First-principles data

Task: estimate the r2SCAN result for tetragonal HfCo2Si2(105) in I4/mmm, #139 (no spin).
Answer: E_surf 2.29 J/m²

Q: What does r2SCAN+D4 give for rhombohedral La4Rh2Br3 in R-3m, #166?
A: The bulk elastic modulus is 30 GPa.

Task: estimate the r2SCAN result for trigonal ordered Mg0.2Zn0.8Te in P3m1, #156.
Answer: calculated direct gap Eg^dir 1.79 eV

Task: estimate the r2SCAN result for orthorhombic UCoNi in Imma, #74 (no spin).
Answer: D_calc 14.36 g/cm^3, atomisation energy per atom 5.03 eV per atom and density of states at the Fermi level 2.238 per eV per atom